Formula	System	Functional	Calculated gap of the thin slab with its surface states (before the step) [eV]	Calculated gap of the thin slab with its surface states (after the step, with any gaseous product gone) [eV]
α-cristobalite SiO₂(101) with a single-silanol density of 4.9 nm⁻²	reaction O-H* + Nb(OEt)5 → O-Nb(OEt)4* + EtOH (first ligand exchange), 1.63 nm² supercell	r2SCAN+rVV10	6.71	4.43